DFT results

r2SCAN+U+rVV10 gives Co2O3 [C2/m] a density ρ of 5.78 g cm⁻³ and a decomposition energy ΔEd (compound minus competing phases) of 116 meV per atom. In the lab, Co2O3 (phase not stated) shows a density of 5.18 g/cm³ (given as specific gravity).
r2SCAN+D4 gives YPtCl7 [R3] a density ρ of 3.55 g cm⁻³ and a decomposition energy ΔEd (compound minus competing phases) of 30 meV per atom.
BEEF-vdW predicts that Ba2SrY4O9 [R3] has a density ρ of 5.22 g cm⁻³.
DFT-PBE predicts that Lu2Ge3O6N2 [C2/m] has a density ρ of 7.51 g cm⁻³, a decomposition energy ΔEd (compound minus competing phases) of 126 meV per atom and a crystal binding energy relative to isolated atoms of 5.59 eV atom⁻¹.
r2SCAN+rVV10 gives ZrVCrTl [F-43m] a density ρ of 9.06 g cm⁻³, a decomposition energy ΔEd (compound minus competing phases) of 51 meV per atom and a crystal binding energy relative to isolated atoms of 4.30 eV atom⁻¹.
DFT (r2SCAN) gives EuH2B2O3 [P31m] a density ρ of 5.19 g cm⁻³, a decomposition energy ΔEd (compound minus competing phases) of 11 meV per atom and a crystal binding energy relative to isolated atoms of 5.49 eV atom⁻¹.
DFT-PBE gives rutile ZnF2 a density ρ of 4.69 g cm⁻³, a decomposition energy ΔEd (compound minus competing phases) of -2293 meV per atom and a crystal binding energy relative to isolated atoms of 3.44 eV atom⁻¹. As measured, it has a density of 5 g/cm³ (298 K) and a cohesive energy of 244.8 kcal/mol (298 K, atomization enthalpy).
r2SCAN+rVV10 predicts that CsNO2 [P3121] has a density ρ of 3.87 g cm⁻³ and a crystal binding energy relative to isolated atoms of 3.87 eV atom⁻¹. As measured, CsNO2 (cubic, Pm-3m) has a density of 3.5 g/cm³.
DFT (r2SCAN) gives KMnO4 [I41/a] a density ρ of 2.77 g cm⁻³ and a crystal binding energy relative to isolated atoms of 4.13 eV atom⁻¹. When KMnO4 (Pnma) is measured, the density is 2.7 g/cm³ (given as specific gravity) and the cohesive energy is 2203.8 kJ/mol (298 K).
DFT-PBE gives Li2SiO3 [C2/m] a density ρ of 3.21 g cm⁻³, a decomposition energy ΔEd (compound minus competing phases) of 95 meV per atom and a crystal binding energy relative to isolated atoms of 5.30 eV atom⁻¹. Experimentally, Li2SiO3 (Cmc21) has a density of 2530 kg/m³ (298 K, theoretical density).
DFT (r2SCAN) predicts that K2NaIF2 [P4/mmm] has a density ρ of 3.19 g cm⁻³ and a crystal binding energy relative to isolated atoms of 3.47 eV atom⁻¹.
DFT (r2SCAN) predicts that Ni3Si [I-4] has a density ρ of 7.79 g cm⁻³, a decomposition energy ΔEd (compound minus competing phases) of 80 meV per atom, a crystal binding energy relative to isolated atoms of 5.01 eV atom⁻¹ and an electronic DOS g(EF) of 0.62 per eV per atom. Measurements on Ni3Si (Pm-3m) find a density of 7.91 g/cm³ (X-ray).
DFT (r2SCAN) gives Hf5Sn3 [P63/mcm] a density ρ of 11.88 g cm⁻³, a decomposition energy ΔEd (compound minus competing phases) of -41 meV per atom, a crystal binding energy relative to isolated atoms of 5.63 eV atom⁻¹ and an electronic DOS g(EF) of 0.45 per eV per atom.
r2SCAN+rVV10 predicts that FeVO3 [P63/mmc] has a density ρ of 4.97 g cm⁻³, a decomposition energy ΔEd (compound minus competing phases) of 143 meV per atom, a crystal binding energy relative to isolated atoms of 5.78 eV atom⁻¹ and an electronic DOS g(EF) of 0.43 per eV per atom.
DFT-PBE predicts that LiAg2TaO4 [C2/c] has a density ρ of 7.28 g cm⁻³, a decomposition energy ΔEd (compound minus competing phases) of 8 meV per atom and a crystal binding energy relative to isolated atoms of 5.13 eV atom⁻¹.
r2SCAN+rVV10 predicts that BaMg2P2 [P-3m1] has a density ρ of 3.31 g cm⁻³, a decomposition energy ΔEd (compound minus competing phases) of -122 meV per atom and a crystal binding energy relative to isolated atoms of 3.72 eV atom⁻¹.